Simulation summary

crystal	space group	system	method	result
AlIr	P3m1	-3% biaxial strain in the (0001) plane	DFT-PBE	calculated bandgap energy 0.00 eV
BiNiSbTe₄	-	two-dimensional structure	DFT-PBE	magnetic moment per atom 0.24 μB per atom
ordered Sn₀.₂₅Si₀.₇₅O₂	Immm	-3% biaxial strain in the (010) plane	DFT-PBEsol	total (electronic + ionic) dielectric constant 11.9
HfO₆SiSr₂	Fm3̄m	-	MACE-MPA-0 (machine-learned potential)	VRH shear modulus G 114.5 GPa; polycrystalline Young's modulus (Hill) 285.1 GPa; elastic constant C11 326.8 GPa; elastic constant C12 116.4 GPa; elastic constant C44 121.1 GPa; Poisson's ratio from the Hill-averaged bulk and shear moduli 0.245